formula & system & theory & remark & band position (harmonic approximation) [cm-1] \\
\hline
α-cristobalite SiO2(101) with 4.9 single silanols per nm² & band of the O-H stretch of OH bonded to Si (one mode per cell) at the reacting site after the step O-H* + SiH2I2 → O-SiH2I* + HI, 1.6 nm² cell & rev-vdW-DF2 & such values missed their lab check in r2SCAN+rVV10; the product may have lower forms & 3708 \\